First-principles data

With GGA-PBEsol, we obtain for the (110) face of silver indium telluride [I-42d, #122] (9.3-Å-thick slab) an E_vac − E_CBM of 4.3 eV.

With PBE+D3(BJ), we obtain for a sheet of arsenic triselenide [P21/c, #14] (layer number N = 1) an E_vac − E_CBM of 3.8 eV.